With PBEsol ΔSCF on HSE06 geometries, we obtain for an O atom (bonded to 2 In at 2.06 to 2.10 Å and 1 Hf at 2.17 Å; 4.1 Å from the defect's centre; 1.4 Å into the amorphous In2O3 from the interface) at Al on In's site with added H (charge +1; 1.0 Å into the amorphous HfO2 from the interface) in a stack of a-HfO2-coated a-In2O3 (remark: atoms' shifts narrowly missed their lab check; one small model of the interface) an O 1s CLS vs. the same atom with the defect absent of -0.39 eV, an O 1s ΔBE, initial-state part (with defect minus without, same atom) of -0.58 eV and an O 1s chemical shift due to final-state effects, relative to the same atom in the defect-free system of 0.19 eV.